Simulation summary

Zr2Pd4Au3 in C2/m / DFT (r2SCAN) / N_4d(E_F) of Zr in states/(eV·Zr atom) 0.78 / N_4d(E_F) of Pd in states/(eV·Pd atom) 0.17 / N_5d(E_F) of Au in states/(eV·Au atom) 0.074
monoclinic Fe3Mn9Y in C2/m / DFT (r2SCAN) / N_4d(E_F) of Y in states/(eV·Y atom) 0.77 / N_3d(E_F) of Mn in states/(eV·Mn atom) 0.44 / N_3d(E_F) of Fe in states/(eV·Fe atom) 0.60
CaLa4Y3Se8 in R-3m / r2SCAN+rVV10 / N_3d(E_F) of Ca in states/(eV·Ca atom) 0.27 / N_5d(E_F) of La in states/(eV·La atom) 1.06 / N_4f(E_F) of La in states/(eV·La atom) 0.22 / N_4d(E_F) of Y in states/(eV·Y atom) 0.75 / N_4p(E_F) of Se in states/(eV·Se atom) 0.075
monoclinic PdRuSb6 in C2/m / r2SCAN+rVV10 / N_4d(E_F) of Ru in states/(eV·Ru atom) 0.014 / N_4d(E_F) of Pd in states/(eV·Pd atom) 0.017 / N_5s(E_F) of Sb in states/(eV·Sb atom) 0.003 / N_5p(E_F) of Sb in states/(eV·Sb atom) 0.009
hexagonal GaRhZr in P6_3/mmc / DFT (r2SCAN) / N_4d(E_F) of Zr in states/(eV·Zr atom) 0.90 / N_4d(E_F) of Rh in states/(eV·Rh atom) 0.55 / N_4s(E_F) of Ga in states/(eV·Ga atom) 0.051 / N_4p(E_F) of Ga in states/(eV·Ga atom) 0.23
hexagonal Ir6MnNb in P-6m2 / DFT (r2SCAN) / N_4d(E_F) of Nb in states/(eV·Nb atom) 0.23 / N_3d(E_F) of Mn in states/(eV·Mn atom) 0.45 / N_5d(E_F) of Ir in states/(eV·Ir atom) 0.53
tetragonal Pt5FeAs in P4/mmm / DFT (r2SCAN) / N_3d(E_F) of Fe in states/(eV·Fe atom) 0.39 / N_5d(E_F) of Pt in states/(eV·Pt atom) 0.18 / N_4s(E_F) of As in states/(eV·As atom) 0.040 / N_4p(E_F) of As in states/(eV·As atom) 0.11
Ca2ScPd2 in P4/mbm / DFT (r2SCAN) / N_3d(E_F) of Ca in states/(eV·Ca atom) 0.39 / N_3d(E_F) of Sc in states/(eV·Sc atom) 1.09 / N_4d(E_F) of Pd in states/(eV·Pd atom) 0.12
Sc4Pt2Ga in R-3m / DFT (r2SCAN) / N_3d(E_F) of Sc in states/(eV·Sc atom) 0.75 / N_5d(E_F) of Pt in states/(eV·Pt atom) 0.092 / N_4s(E_F) of Ga in states/(eV·Ga atom) 0.059 / N_4p(E_F) of Ga in states/(eV·Ga atom) 0.16
Cu2AlGeS4 in I-42m / DFT (r2SCAN) / N_3d(E_F) of Cu in states/(eV·Cu atom) 0.17 / N_3p(E_F) of Al in states/(eV·Al atom) 0.084 / N_4s(E_F) of Ge in states/(eV·Ge atom) 0.54 / N_4p(E_F) of Ge in states/(eV·Ge atom) 0.066 / N_3p(E_F) of S in states/(eV·S atom) 0.33
tetragonal Au12Ag3Pt in P4/mmm / DFT (r2SCAN) / N_5d(E_F) of Pt in states/(eV·Pt atom) 0.29 / N_4d(E_F) of Ag in states/(eV·Ag atom) 0.038 / N_5d(E_F) of Au in states/(eV·Au atom) 0.084
tetragonal In2AgMg9 in P4/mmm / DFT (r2SCAN) / N_4d(E_F) of Ag in states/(eV·Ag atom) 0.036 / N_5s(E_F) of In in states/(eV·In atom) 0.061 / N_5p(E_F) of In in states/(eV·In atom) 0.63
rhombohedral GaCuRh2Sc4 in R-3m / DFT (r2SCAN) / N_3d(E_F) of Sc in states/(eV·Sc atom) 0.52 / N_4d(E_F) of Rh in states/(eV·Rh atom) 0.35 / N_3d(E_F) of Cu in states/(eV·Cu atom) 0.12 / N_4s(E_F) of Ga in states/(eV·Ga atom) 0.038 / N_4p(E_F) of Ga in states/(eV·Ga atom) 0.40
monoclinic Ce4B2N5 in C2/m / DFT (r2SCAN) / N_5d(E_F) of Ce in states/(eV·Ce atom) 0.18 / N_4f(E_F) of Ce in states/(eV·Ce atom) 1.32 / N_2p(E_F) of B in states/(eV·B atom) 0.12 / N_2p(E_F) of N in states/(eV·N atom) 0.036
tetragonal AuMg3Ba4 in P4/mmm / DFT (r2SCAN) / N_5d(E_F) of Ba in states/(eV·Ba atom) 1.22 / N_5d(E_F) of Au in states/(eV·Au atom) 0.062
tetragonal Ru2NiZrB in P4/mmm / DFT (r2SCAN) / N_4d(E_F) of Zr in states/(eV·Zr atom) 0.057 / N_3d(E_F) of Ni in states/(eV·Ni atom) 0.27 / N_4d(E_F) of Ru in states/(eV·Ru atom) 0.40 / N_2p(E_F) of B in states/(eV·B atom) 0.033